Computed values

When rhombohedral LiHF2 (lithium hydrogen difluoride) in R-3m, no. 166 is calculated with HSE06, the calculated band gap is 10.60 eV. When orthorhombic In2Ga2As3Sb in Fmm2, no. 42 is calculated with SCAN+rVV10, the formation energy is -0.25 eV per atom.